Crystal; Case; Functional; Remark; Binding energy Eb of the hafnium 4f7/2 level with respect to the vacuum level of the surface without adsorbates (calibrated to one measured line) [eV]
(001) facet of monoclinic-phase HfO₂, fluorinated to 7.6 bridging F per nm²; "surface Hf atom (bonded to 5 O and F, and to 2 F of the adsorbate; 1.4 Å below the adsorbate-free surface's top heavy atom) beside reacted F2 (split into 2 × F (on Hf)), coverage 0.95 × 10¹⁴ cm⁻²"; HSE06 ΔSCF on r2SCAN+rVV10 geometries; "its lab check passed, but had no case like this; one of several forms of this termination; the surface is metastable, as it has a lower form; its calibration, in a metal, may not carry over; other products may be lower; less sure for a transition metal in a compound"; 22.77